{"compound": "GaP", "space_group": "F-43m", "system": "cell parameters taken from GaAs", "method": "DFT (PBE)", "nearest-neighbor distance averaged over all atoms [Å]": 2.489, "average P-site bond length (4 nearest neighbors) [Å]": 2.489}